Simulation summary

- CdZnTeSe in Pmm2: r²SCAN (remark: doubtful: it includes the strain energy of another functional's geometry) excess enthalpy over a mechanical mixture of P-4m2 CdZnTe2 and P-4m2 CdZnSe2 19.39 meV/atom